## gaseous CH2FCF3⁺, doublet, cation of: 1,1,1,2-tetrafluoroethane
ωB97X-D3(BJ) results
shortest C-F bond length: 1.279 Å
longest C-F bond length: 1.286 Å
C-H bond length: 1.093 Å
C-C distance: 2.024 Å

## amorphous SiO2 with a monoclinic HfO2(001) overlayer, Si atom (bonded to 1 H at 1.44 Å and 3 O at 1.60 to 1.65 Å; bonded to the added H; 3.1 Å into the amorphous SiO2 from the interface) at interstitial H (charge -1; 2.3 Å into the amorphous SiO2 from the interface) in a stack
PBEsol ΔSCF on HSE06 geometries results
remark: atoms' shifts narrowly missed their lab check; one small model of the interface; includes a wider rearrangement of the stack; atoms move off their sites; the frozen core made Si's shifts 12% too large in test molecules
core-level Si 2p binding-energy shift (relative to the same atom without the defect): -1.12 eV
initial-state part of the Si 2p shift (relative to the same atom without the defect): -1.06 eV
final-state (screening) part of the Si 2p shift (relative to the same atom without the defect): -0.06 eV

## C14 WBe2 (P63/mmc), r2SCAN structure
r2SCAN with spin–orbit coupling results
product ρλ of resistivity and mean free path (constant mean free path, along a): 26.5 ×10⁻¹⁶ Ω m²
product ρλ of resistivity and mean free path (constant mean free path, along c): 16.7 ×10⁻¹⁶ Ω m²
product ρλ of resistivity and mean free path (constant mean free path, from the conductivity's mean over directions): 22.2 ×10⁻¹⁶ Ω m²

## Zr substituting for Al at the Σ9 (221)[1-10] symmetric tilt grain boundary in CsCl-type NiAl, 0.25 nm² of GB area per Zr atom, stretched perpendicular to the GB plane at 0 K, in-plane lattice parameters fixed, bicrystal of 56 sites, 4.0 Å minimum width, GBs 14 Å apart, strain measured from the undoped bicrystal length, tension taken as positive
RPBE results
remark: a lower structure of the boundary may exist
normal stress (at 0% strain): -3.3 GPa
normal stress (at 3% strain): 3.2 GPa
normal stress (at 6% strain): 8.4 GPa
normal stress (at 9% strain): 12.2 GPa
normal stress (at 12% strain): 14.6 GPa
normal stress (at 15% strain): 16.0 GPa

## theta-CuGa2
LAK results
remark: not checked against measurements
Fermi surface area summed over both spins: 29.2 Å⁻²
mean Fermi velocity: 12.8 ×10⁵ m/s
density of states at the Fermi level: 0.225 states/(eV atom)

## monoclinic Ga2O3, N substitutional on O (N_O), charge 0, spin 1/2, on the O site with 3 Ga at a mean 1.87 Å, about Cs symmetry, nucleus: O with 3 Ga at 1.84 to 1.95 Å, 2.95 Å from the atom with the most spin
r2SCAN on HSE06 geometries results
quadrupole coupling eQVzz/h of ¹⁷O: 6.06 MHz
net spin on the atom (in its Voronoi cell): 0.028 electrons

## O substituted for one Ta atom 3.7 Å beneath the N-terminated (10-11) surface of ε-TaN, O displaced from the lattice site after relaxation
RPBE on rescaled rev-vdW-DF2 geometries results
remark: the same calculation in rev-vdW-DF2 missed its lab check on pure metals; metastable, as a structure with a displaced host atom lies over 1 eV lower
substitution energy (O taken from gaseous H2O minus H2, Ta returned to solid Ta): 3.62 eV

## MFM capacitor at V = 0 (film: Pca21 Hf0.5Zr0.5O2 (001), both electrodes: VN (111) with N termination), 8 cation planes thick, ordered alloy, rock-salt VN strained to fit the film, abrupt single-domain model, polarization counted from cubic fluorite, planes counted from the interface that the polarization points away from
r2SCAN+rVV10 results
remark: not checked against measurements; an electrode reconstructed
density of states at the Fermi level in cation plane 1: 0.0086 per eV per cation
density of states at the Fermi level in cation plane 2: 0.00036 per eV per cation
density of states at the Fermi level in cation plane 3: 2.6e-05 per eV per cation
density of states at the Fermi level in cation plane 4: 2.5e-06 per eV per cation
density of states at the Fermi level in cation plane 5: 9.3e-06 per eV per cation
density of states at the Fermi level in cation plane 6: 9.6e-05 per eV per cation

## 3C-SiC (F-43m), Te substitutional on C (Te_C), +1 charge state with 1 unpaired e⁻
r²SCAN results
on-site force constant of Te (in any direction): 25.3 eV/Å²

## reaction NbCp(CO)4* → Nb(cyclo[CCHCHCHCH])(CO)4* + H* on Si-terminated NbSi2(10-12) precovered with 15.6 Nb per nm², lateral cell area: 2.05 nm²
rev-vdW-DF2 results
remark: this method missed its lab check on clean surfaces' barriers; the barrier may be too high, as the path starts above the reactants' lowest state; the clean surface was searched harder than the layer; the clean surface's value is doubtful
energy of the transition state less that on the clean surface, both relative to the gas: -6.20 eV

## gaseous IrCp(N2), name: (cyclopentadienyl)(dinitrogen)iridium
r2SCAN-D4//ωB97X-D3(BJ) results
remark: not checked against measurements
vertical ionization energy: 6.99 eV
adiabatic ionization energy: 6.88 eV
vertical electron affinity: 1.02 eV
adiabatic electron affinity: 1.36 eV
anion vertical detachment energy: 1.37 eV

## bare α-Al2O3(0001), ordered monolayer of the thiol C11H24S (R-SH → RS* + H*, R = undecyl, H* on a surface anion), 2.56 molecules per nm², 1 per cell
rev-vdW-DF2 results
remark: not checked against measurements
reaction energy per molecule (from the uncoated surface and the gas, negative if favourable): -2.30 eV
reaction energy per area (from the uncoated surface and the gas, negative if favourable): -5.9 eV/nm²